Simulation summary

AgCuF6 (space group R-3), (11-20) surface, 5.2 Å film; HSE06; calculated E_gap 2.04 eV
titanium monosilicide (TiSi) (space group #63), (010)-oriented surface, 18.6 Å thick layer; LDA (remark: doubtful: it includes the strain energy of another functional's geometry); surface energy 2.20 J/m2